Calculated properties

Formula  Space group  System  Theory  Result
NaAgZnF4  Imma  H interstitial defect  r2SCAN with HSE06 band edges  zero phonon line (hole capture at charge 0) 2.71 eV; relaxation energy (hole capture at charge 0) 1.97 eV
BaSbO2Cl  Cmcm  Cl on O's site  r2SCAN with HSE06 band edges  zero phonon line (hole capture at charge 0) 2.99 eV; relaxation energy (hole capture at charge 0) 1.71 eV; mean phonon energy (hole capture at charge 0) 34 meV; classical barrier to nonradiative capture (hole capture at charge 0) 0.24 eV; emission peak if radiative (hole capture at charge 0) 1.28 eV; emission width at 300 K (hole capture at charge 0) 0.75 eV
monoclinic ZrO2  P21/c  Cu on Zr's site  r2SCAN with HSE06 band edges  zero phonon line (electron capture at charge -1) 3.31 eV; relaxation energy (electron capture at charge -1) 0.96 eV; mean phonon energy (electron capture at charge -1) 51 meV; classical barrier to nonradiative capture (electron capture at charge -1) 1.44 eV; emission peak if radiative (electron capture at charge -1) 2.35 eV; emission width at 300 K (electron capture at charge -1) 0.60 eV
4H-carborundum  -  Be replacing Si, 2b site (1/3, 2/3, 0.25)  DFT-HSE06  zero phonon line (electron capture at charge -1) 1.99 eV; relaxation energy (electron capture at charge -1) 0.71 eV; mean phonon energy (electron capture at charge -1) 70 meV; lower bound on the Huang Rhys factor (electron capture at charge -1) 10.2; classical barrier to nonradiative capture (electron capture at charge -1) 0.58 eV; emission peak if radiative (electron capture at charge -1) 1.28 eV